Computed values

Compound; Space group; Case; Functional; Remark; m_e* [m₀]
La4SiGeBr4; #10; +1.2% shear strain between [100] and [010]; EV93; doubtful; 0.48
Zr4N4AtI3; #2; -; rev-vdW-DF2; -; 0.41
BaCu2O2; I41/amd; +1% uniaxial strain along [100]; optB88-vdW; -; 0.32
YBiCu2Te4 (yttrium bismuth copper telluride); #10; -; mBJ; -; 0.53
Li2TlGaSe4 (lithium thallium gallium selenide); #121; +4.5% shear strain between [001] and [110]; DFT-HSE06; -; 0.17
In2Si2S5O; #8; -; PBEsol+D3(BJ); -; 0.52
Ga2YB2N5; #160; -; DFT-r2SCAN; -; 0.36
Zn2SiO4 phase II; -; -; DFT-PBEsol; -; 0.33
ScOI; #59; -; GLLB-SC; -; 1.64
In4AlP3Sb2; #44; -; DFT-HSE06; -; 0.07
SnSi5C6; #146; -3% uniaxial strain along [0001], other dimensions held; GFN1-xTB (tight binding); -; 0.60
IrSbP; #14; +1.6% biaxial strain in the (001) plane, other dimensions held; mBJ; -; 0.45
MgGa2GeO6; #146; on the lattice of MgGa2SnO6; DFT-r2SCAN; -; 0.26
InSiO3; #162; -1% uniaxial strain along [1-100]; DFT-PBEsol; -; 0.31
elpasolite Cs2KAlF6; -; -; DFT-PBEsol; -; 0.44
Cs4CdBi2Cl12; R-3m; -; DFT-HSE06; -; 0.60
Rb2MgCdF6 (rubidium magnesium cadmium fluoride); #225; +2% biaxial strain in the (001) plane, other dimensions held; HLE16; -; 0.84
In3GaSe3S; #160; +1.2% shear strain between [11-20] and [0001]; DFT (LDA); -; 0.08
Bi2GaS4I; C2/m; -; HLE17; -; 0.43
Ac2O3 (actinium oxide); #164; -2% biaxial strain in the (0001) plane; DFT-HSE06; -; 0.31
NaO2Br; #15; -; DFT-HSE06; -; 0.72
CaTiO3 (calcium titanium oxide); #38; -; DFT-PBEsol; -; 0.71
In2Al6As7P; P3m1; -; DFT-r2SCAN; -; 0.33
TiSn3S7Se; R3m; -2% uniaxial strain along [0001]; DFT-HSE06; -; 0.49
BaHfSb2O8; #12; +0.75% biaxial strain in the (001) plane; DFT-r2SCAN; -; 0.48
ZnAlSbSe; #160; -; WC; doubtful: the gap is so narrow that the bands may be inverted; 0.08
C16H11IO; #1; at 1 GPa; rVV10; doubtful; 3.22
Ga3B5N7P; #156; -; SG4; doubtful: the gap is so narrow that the bands may be inverted; 0.88
ScSb3Se4Te2; #8; -3% uniaxial strain along [010], other dimensions held; r2SCAN+rVV10; -; 0.32
ZnSnO3 (zinc tin oxide); #127; -; DFT-r2SCAN; -; 0.19
Na2H16SO12; P-1; -; r2SCAN+D3(BJ); doubtful: the cell isn't fully relaxed; 0.52
NaLiNb2S4 (sodium lithium niobium sulfide); #164; -; DFT-PBEsol; -; 0.56